First-principles data

cubic Sc-Pd-Au-Sn compound ScPdAuSn in F4̄3m by r2SCAN → permittivity at 633 nm (ε1) -8.2, permittivity at 633 nm (ε2) 13